LDA on r²SCAN+rVV10 geometries gives a slab model of the orthorhombic Pca21 HfO2 (011) surface (free-standing, 8 cation layers) (polar c axis, 1 NH substituting for O per face in a 37 Å² surface cell) (remark: not checked against measurements) a parent-crystal ΔE vs. bulk monoclinic (P21/c) of 48.6 meV per cation.

r²SCAN on r²SCAN+rVV10 geometries gives a free-standing (011) film of 12 cation layers cut from non-polar orthorhombic (Pbcn) ZrO2 (indexed on a 5.0 × 5.6 × 5.2 Å cell, bare) (remark: not checked against measurements) a parent-crystal ΔE vs. bulk monoclinic (P21/c) of 125.9 meV per cation.

PBEsol on r²SCAN+rVV10 geometries gives a free-standing (111) film of 5 cation layers cut from polar orthorhombic (Pca21) Hf0.5Zr0.5O2 (polar axis c, Hf and Zr in alternate planes, with 4 × (O replaced by NH) on each face per 45 Å² cell) (remark: not checked against measurements) a parent-crystal ΔE vs. bulk monoclinic (P21/c) of 55.2 meV per cation.